Calculated properties

When tetragonal CaLaSi4 (No. 119) is calculated with PBEsol, the cell volume per atom is 20.7 A^3/atom.